Calculated properties

hexagonal GaN, Ca-Al pair (Ca(Ga)–Al(Ga)), charge 0, spin 1/2, about C1 symmetry, nucleus: Ga with 4 N at 1.92 to 1.96 Å, 1.96 Å from the atom with the most spin; HSE; ⁶⁹Ga nuclear quadrupole coupling eQV_zz/h 21.6 MHz; nuclear quadrupole coupling asymmetry η 0.27; atomic spin population (Voronoi partitioning) -0.008 electrons; s-orbital spin population in the atom's PAW sphere -0.006 electrons; p-projected spin magnetization within the atom's PAW sphere -0.012 electrons; integrated d spin density inside the atomic PAW sphere 0.008 electrons